{"formula": "trigonal Ag2 N2 Ti1", "sg": "P-3m1", "xc": "PBEsol", "E_f [eV per atom]": -0.29}
{"formula": "rhombohedral Mg5 Pb2 S4 Se3", "sg": "R3m", "xc": "PBEsol", "E_f [eV per atom]": -1.01}
{"formula": "rhombohedral Al1 Ga4 In2 Sb7", "sg": "R3m", "xc": "PET-OMAD-S (machine-learned potential)", "E_f [eV per atom]": -0.09}
{"formula": "tetragonal Cu1 Ge2 Ni1 Y1", "sg": "I-4m2", "xc": "WC", "remark": "doubtful: it includes the strain energy of another functional's geometry", "E_f [eV per atom]": -0.65}
{"formula": "monoclinic Al3 Mo2 O12 W1", "sg": "C2/m", "xc": "LDA", "remark": "doubtful: it includes the strain energy of another functional's geometry", "E_f [eV per atom]": -2.89}
{"formula": "tetragonal Pb1 Pd5 Sb1", "sg": "P4/mmm", "xc": "BEEF-vdW", "E_f [eV per atom]": -0.33}
{"formula": "trigonal Al1 In5 P3 Sb3", "sg": "P3m1", "xc": "PBEsol", "E_f [eV per atom]": -0.11}
{"formula": "hexagonal Au1 Co1 Ge2 Pt2", "sg": "P-6m2", "xc": "PBEsol", "E_f [eV per atom]": 0.00}
{"formula": "GaNF", "sg": "C2/m", "xc": "r2SCAN+rVV10", "E_f [eV per atom]": -1.06}
{"formula": "cubic Co7 Sn1", "sg": "Fm-3m", "xc": "SCAN", "remark": "doubtful: it includes the strain energy of another functional's geometry", "E_f [eV per atom]": 0.05}
{"formula": "orthorhombic Mn1 Rh2 Ti1", "sg": "Pmmm", "xc": "MS0", "remark": "doubtful: it includes the strain energy of another functional's geometry", "E_f [eV per atom]": -0.73}
{"formula": "tetragonal As1 Cs2 Sb1 Sr2", "sg": "P4mm", "xc": "r²SCAN", "E_f [eV per atom]": -1.00}
{"formula": "triclinic Ag2 Ge1 P6 Si2 Sn1", "sg": "P1", "case": "P1 ordered phase, 57% dissimilar pairs", "xc": "r²SCAN", "E_f [eV per atom]": -0.07}
{"formula": "orthorhombic Al6 La1 Ni3 Pt1", "sg": "Amm2", "xc": "r²SCAN", "E_f [eV per atom]": -0.72}
{"formula": "Be2Zn5S4Se3", "sg": "R3m", "xc": "r²SCAN", "E_f [eV per atom]": -0.92}
{"formula": "Ca3Al2O6", "sg": "I4/mmm", "xc": "r²SCAN", "E_f [eV per atom]": -3.25, "experiment": "Ca3Al2O6 (Pa-3): formation enthalpy = -3561 kJ/mol (298 K)"}
{"formula": "RbCuF6", "sg": "R-3", "xc": "LDA", "E_f [eV per atom]": -1.78}
{"formula": "monoclinic C1 Si1 Sn3", "sg": "Cm", "xc": "SevenNet-l3i5 (machine-learned potential)", "E_f [eV per atom]": 0.53}
{"formula": "cubic Cu3 O4 P1", "sg": "P-43m", "xc": "RPA@r2SCAN", "E_f [eV per atom]": -1.25}
{"formula": "monoclinic As3 Be2 P1 Si2", "sg": "C2", "xc": "SevenNet-l3i5 (machine-learned potential)", "E_f [eV per atom]": -0.26}
{"formula": "trigonal Ba3 Fe2 O9 Sn1", "sg": "P-3m1", "xc": "BLYP", "remark": "doubtful: it includes the strain energy of another functional's geometry", "E_f [eV per atom]": -2.06}
{"formula": "monoclinic Fe3 Pt1", "sg": "P2/m", "xc": "LDA", "E_f [eV per atom]": 0.01}
{"formula": "monoclinic La1 Lu5 N6", "sg": "C2/m", "xc": "SevenNet-l3i5 (machine-learned potential)", "E_f [eV per atom]": -1.77}
{"formula": "hexagonal Ag1 Al2 Cs1 O4", "sg": "P-6m2", "xc": "RPA@r2SCAN", "E_f [eV per atom]": -2.06}
{"formula": "AuInSn4", "sg": "I-4m2", "xc": "PBEsol", "E_f [eV per atom]": -0.02}
{"formula": "Cs4MgCdSn2", "sg": "C2/m", "xc": "PBEsol", "E_f [eV per atom]": -0.21}
{"formula": "H2AlCl5", "sg": "P1", "xc": "r²SCAN", "remark": "doubtful: it includes the strain energy of another functional's geometry", "E_f [eV per atom]": -1.14}
{"formula": "Hf2ZrS5Se", "sg": "P3m1", "xc": "r2SCAN+rVV10", "E_f [eV per atom]": -1.82}
{"formula": "LuCuSSe", "sg": "C2/m", "xc": "PBEsol", "E_f [eV per atom]": -1.28}
{"formula": "rhombohedral Fe3 Nb2 Sn2", "sg": "R3m", "xc": "PET-OMat-S (machine-learned potential)", "E_f [eV per atom]": -0.10}
{"formula": "trigonal Al2 B1 N2 Sb1", "sg": "P3m1", "xc": "r2SCAN-L", "E_f [eV per atom]": -0.52}
{"formula": "tetragonal Ag1 In5 Ni3", "sg": "I-4m2", "xc": "PET-OMat-S (machine-learned potential)", "E_f [eV per atom]": -0.05}